First-principles data

At the HSE06 level, Ba₂H₃I (space group P3̄m1) shows a calculated largest gap near E_F of 3.171 eV and a calculated occupied-unoccupied gap of 3.171 eV.
At the AM05+U level, GdNi2Pd2In (space group Imm2) (remark: doubtful: it includes the strain energy of another functional's geometry) shows a GdNi₄In–GdPd₄In mixing energy (F4̄3m endmembers as reference) of 0.450 meV atom⁻¹.
According to r2SCAN, a (100)-oriented surface of calcium palladium nickel phosphide (CaPdNiP₂) (space group I4̄m2) (6.0 Å film) has a work function Φ of 3.92 eV.
At the PET-MAD-S 1.6 (machine-learned potential) level, Rh₄Pt₅ intermetallic (space group I4/mmm) shows an E_form of -0.07 eV per atom.
According to PBEsol, Cs₂SnCl₄Br₂ (space group I4/mmm) has a frequency of the lowest Γ-point optical mode (negative values denote imaginary frequencies) of 33.25 1/cm.
At the PBEsol level, a neutral Zn-on-Ag antisite defect (Zn_Ag) (14-fold site) in RhAg₃Zn₄ intermetallic (space group P4/mmm) (32-atom cell) shows a DOS within ~0.4 eV of E_F of 0.266 states/eV per atom.
According to r2SCAN, V4Pd4AgAu3 (space group C2) (remark: doubtful: it includes the strain energy of another functional's geometry) has a VPdAu–VPdAg mixing energy (C2/c endmembers as reference) of -1.338 meV atom⁻¹.
At the HSE06 level, the (110) surface of ScAuCuGa (space group F-43m) (11.2 Å film) shows a work function Φ of 4.05 eV.
At the LDA level, Rb₂H₂Te (space group C2/c) shows a CBM effective mass of 2.01 m_e.
At the HSE06 level, a Fe atom occupying a Ni lattice site (Fe_Ni) in lanthanum rhodium nickel boride (LaRh₂NiB) (space group P2/m) (1 in 6) (remark: doubtful: it includes the strain energy of another functional's geometry) shows an energy of substitution of 0.90 eV.
According to r2SCAN+rVV10, a P atom occupying a C lattice site (P_C) in PbCO₂Cl (space group C2/m) (1 in 8) has a net spin magnetic moment per cell of 1 μ_B.
At the TPSS level, Zr₂AgZn₆ intermetallic (space group P6/mmm) shows a DOS within ~0.4 eV of E_F of 0.533 states/eV per atom.
According to SG4, a (101)-oriented surface of Mg₄Pd₅Au intermetallic (space group P4/mmm) (12.6 Å film) has a DOS within ~0.2 eV of E_F of 0.321 states/eV per atom.
According to HSEsol, the Li₂TeF₆(101̄1) surface (space group P3̄1m) (9.6 Å film) has a calculated E_g of 5.35 eV.
At the mBEEF level, La substituting for Sr in SrPt2Si (space group P3212) (1 in 9) (remark: doubtful: it includes the strain energy of another functional's geometry) shows an energy of substitution of -0.79 eV.
According to PET-MAD-S 1.6 (machine-learned potential), Nb₅Mo₄Ru intermetallic (space group P4/mmm) has an E_form of -0.16 eV per atom.
According to r2SCAN, a (112̄0)-oriented surface of magnesium lanthanum nickel phosphide (MgLaNi₂P₂) (space group P3̄m1) (7.9 Å film) has an average nearest-neighbor distance of 2.407 Å, a film thickness (nucleus to nucleus) of 6.038 Å and a shortest interatomic distance of 2.229 Å.
According to r2SCAN, a Sr atom occupying a Zr lattice site (Sr_Zr) in zirconium cobalt germanide (Zr₄Co₇Ge₆) (space group Im3̄m) (1 in 8) has an energy of substitution of 2.53 eV.
According to HSE06, TaRuCo intermetallic (space group P6₃/mmc) (remark: doubtful: it includes the strain energy of another functional's geometry) has an E_form of -0.19 eV per atom.
According to optB86b-vdW+U, a (001)-oriented surface of europium nickel silicide (EuNiSi₂) (space group Cmcm) (8.0 Å film) (remark: not the ground state) has a work function Φ of 4.13 eV.
According to HSE06, Ba2Ag3PdZn4 (space group C222) has a DOS within ~0.4 eV of E_F of 0.394 states/eV per atom.
At the HSEsol level, a (101̄0)-oriented surface of barium iridium oxide (BaIrO₃) (space group P6₃mc) (14.8 Å film) (remark: doubtful: the cells may differ in a second way, such as a distortion that only some of them made, so their differences needn't come from the stated change) shows a DOS within ~0.2 eV of E_F of 0.277 states/eV per atom.
At the r2SCAN level, a (112̄0)-oriented surface of nickel copper antimonide (NiCuSb₂) (space group P3̄m1) (8.1 Å film) shows a surface energy of 0.83 J/m^2.
According to r2SCAN, Ga₄PBi₂Sb (space group P4̄2m) has an incompressibility of 53 GPa.